Simulation summary

DFT-HSE06 predicts that the (001) surface of Sc2CrC2 (C2/m) (16.5 Å film) has a density of electronic states g(E) within roughly 0.2 eV on either side of the Fermi level of 0.412 states/eV per atom. DFT-r2SCAN gives the (100) surface of CrIr2Rh (I4/mmm) (5.7 Å film) a density of electronic states g(E) within roughly 0.2 eV on either side of the Fermi level of 1.082 states/eV per atom, a spin polarization around the Fermi energy of 19.69 % and a largest local spin magnetic moment μ_spin of 3.303 μ_B. DFT-PBEsol gives a (110) surface slab of NiAu2Zn (t ≈ 8 Å, outermost Au atoms replaced with Ag) a density of electronic states g(E) within roughly 0.2 eV on either side of the Fermi level of 0.507 states/eV per atom. BEEF-vdW gives the tetragonal MnFe3 (100) surface (I4/mmm) (film 6.9 angstroms in thickness) (remark: doubtful) a density of electronic states g(E) within roughly 0.2 eV on either side of the Fermi level of 1.406 states/eV per atom, a spin polarization around the Fermi energy of -14.42 % and a largest local spin magnetic moment μ_spin of 3.236 μ_B. DFT (LDA) predicts that the bcc V (111) surface (film 16.2 angstroms in thickness) has a density of electronic states g(E) within roughly 0.2 eV on either side of the Fermi level of 1.677 states/eV per atom. DFT-HSE06 predicts that the (100) surface of Rh3GeBi2 (Cmc21) (11.6 Å film) has a density of electronic states g(E) within roughly 0.2 eV on either side of the Fermi level of 0.498 states/eV per atom. DFT-HSE06 gives a (0001) surface slab of Hf2Se (t ≈ 12 Å, outermost Hf atoms replaced with Ti) a density of electronic states g(E) within roughly 0.2 eV on either side of the Fermi level of 0.409 states/eV per atom, a spin polarization around the Fermi energy of -8.33 % and a largest local spin magnetic moment μ_spin of 1.780 μ_B. v2-sregTM gives the (11-20) surface of Ba2RhNi2 (R-3m) (8.5 Å film) a density of electronic states g(E) within roughly 0.2 eV on either side of the Fermi level of 1.091 states/eV per atom.